DFT results

According to r2SCAN+rVV10, polar orthorhombic (Pca21) HfO2 with Al on 6.25% of the cation sites and Ta on 6.25% of the cation sites ((001) film at -2% biaxial strain, one quasi-random Hf28Al2Ta2O64 cell) has a theoretical density of 10.499 g/cm³ and an effective polar phonon frequency ω_eff of 330 cm^-1.
According to r2SCAN+rVV10, t-phase Hf0.5Zr0.5O2 (space group P42/nmc) with 6.25 cation% Ge (stress-free, one quasi-random Hf15Zr15Ge2O64 cell) has a theoretical density of 8.148 g/cm³.
At the r2SCAN+rVV10 level, O-deficient, Al-doped monoclinic HfO2 (P21/c), 6.25% of cation sites holding Al and 1.56% of O sites empty for charge neutrality (clamped to the polar phase's (111) plane at -2% biaxial strain, in its own lowest orientation, one quasi-random Hf30Al2O63 cell) (remark: the monoclinic phase is strongly distorted) shows a theoretical density of 9.852 g/cm³ and an effective polar phonon frequency ω_eff of 311 cm^-1.
According to r2SCAN+rVV10, polar orthorhombic (Pca21) Hf0.5Zr0.5O2 with Ge on 6.25% of the cation sites ((111) film at +1% biaxial strain, one quasi-random Hf15Zr15Ge2O64 cell) has a theoretical density of 8.016 g/cm³ and an effective polar phonon frequency ω_eff of 287 cm^-1.
According to r2SCAN+rVV10, wurtzite GaN doped with 29.2% Sc on the cation sites (stress-free, one quasi-random Ga34Sc14N48 cell) has a theoretical density of 5.243 g/cm³, an effective polar phonon wavenumber perpendicular to c of 542 cm^-1 and an effective polar phonon frequency along the c axis of 478 cm^-1.
According to r2SCAN+rVV10, O-deficient, Gd-doped monoclinic Hf0.5Zr0.5O2 (P21/c), 12.5% of cation sites holding Gd and 3.12% of O sites empty for charge neutrality (clamped to the polar phase's (001) plane at -2% biaxial strain, in its own lowest orientation, one quasi-random Hf14Zr14Gd4O62 cell) has a theoretical density of 8.129 g/cm³ and an effective polar phonon frequency ω_eff of 350 cm^-1.
At the r2SCAN+rVV10 level, orthorhombic Pca2₁ ZrO2 ((111) film at 0% biaxial strain) shows a theoretical density of 6.037 g/cm³ and an effective polar phonon frequency ω_eff of 307 cm^-1.
At the r2SCAN+rVV10 level, O-deficient, Sc-doped monoclinic Hf0.5Zr0.5O2 (P21/c), 6.25% of cation sites holding Sc and 1.56% of O sites empty for charge neutrality (clamped to the polar phase's (001) plane at +1% biaxial strain, in its own lowest orientation, one quasi-random Hf15Zr15Sc2O63 cell) shows a theoretical density of 7.670 g/cm³ and an effective polar phonon frequency ω_eff of 339 cm^-1.